tetragonal CrMn5V4 (P4/mmm) by DFT-r2SCAN -> volume-normalized absorption cross section of a small nanosphere in water (400–700 nm) 11 μm²/μm³, volume-normalized absorption cross section of a small nanosphere in water (700–1350 nm) 5.8 μm²/μm³
monoclinic Ir2Ni6Si (C2/m) by DFT-r2SCAN -> average QTAIM charge of Ni 0.10 e, average QTAIM charge of Ir -0.84 e, average QTAIM charge of Si 1.10 e
tetragonal Ga2LaPt2 (I4/mmm) by DFT-r2SCAN -> La 5d orbital occupancy per atom 2.0, normalized first moment of the occupied La 5d projected density of states about EF -2.71 eV, La 4f orbital occupancy per atom 0.2, normalized first moment of the occupied La 4f projected density of states about EF -2.15 eV, Pt 5d orbital occupancy per atom 8.9, normalized first moment of the occupied Pt 5d projected density of states about EF -3.57 eV
trigonal GaGeSr (P3m1) by DFT-r2SCAN -> unscreened Drude plasma frequency ħω_p 3.93 eV, lowest principal unscreened plasma frequency 3.78 eV, lowest-energy plasmon 12.74 eV, interband transition threshold 0.42 eV, solar absorptivity of the opaque material 57 %, daylight transmission at 10 nm thickness 26 %